| compound | symmetry | system | theory | remark | work function [eV] | lab value |
|---|---|---|---|---|---|---|
| CoP | Pnma | (100) surface, 10.0 Å film | PBEsol | - | 5.19 | - |
| Al₂Cu(001) surface | Immm | film thickness 4.1 Å | r2SCAN+D3(BJ) | - | 4.46 | - |
| HfRhGa(101̄0) surface | P6̄2m | film thickness 6.3 Å | PBE | - | 4.09 | - |
| TaV(100) surface | Cmmm | film thickness 4.8 Å | PBE | - | 3.63 | - |
| Te(100) surface | Cmmm | film thickness 6.8 Å | PBEsol | doubtful | 4.74 | Te (phase not stated): work function 4.95 eV (listed as electronic, not thermal, work function) |
| delta′-NbN(101̄0) surface | - | film thickness 12.9 Å | PBE | - | 3.61 | NbN (phase not stated): work function 3.92 eV |
| HfTiGe2Si2 | C2 | (100) surface, 6.6 Å film | PBE | - | 4.14 | - |
| orthorhombic PdSi(010) surface | - | film thickness 5.1 Å | PBEsol | - | 4.65 | - |